First-principles data

With SevenNet-l3i5 (machine-learned potential), we obtain for MgCu₂SnTe₄ [Amm2] a lowest optical phonon at the zone centre (negative if imaginary) of 28.57 cm⁻¹. With MACE-MPA-0 (machine-learned potential), we obtain for TaMnRh₆ [P4/mmm] a lowest optical phonon at the zone centre (negative if imaginary) of 104.2 cm⁻¹. Calculations on MgPtF6 [P-31c] with SevenNet-0 (machine-learned potential) yield a lowest optical phonon at the zone centre (negative if imaginary) of 70.83 cm⁻¹. Calculations on Y2Pt6B [Fm-3m] with GGA-PBEsol yield a lowest optical phonon at the zone centre (negative if imaginary) of 76.19 cm⁻¹. With r2SCAN+D3(BJ), we obtain for C₂₄H₂₀ClNO₂Te₂ [P-1] a lowest optical phonon at the zone centre (negative if imaginary) of 28.77 cm⁻¹. With PET-MAD-S 1.6 (machine-learned potential), we obtain for AlB₃N₂P₂ [Pmm2] a lowest optical phonon at the zone centre (negative if imaginary) of 69.49 cm⁻¹. Calculations on BaSrAl₂F₁₀ [C2] with PET-MAD-S 1.6 (machine-learned potential) yield a lowest optical phonon at the zone centre (negative if imaginary) of 22.50 cm⁻¹. Calculations on Cs₂Ba₂AsSb [P4mm] with r²SCAN yield a lowest optical phonon at the zone centre (negative if imaginary) of 19.22 cm⁻¹.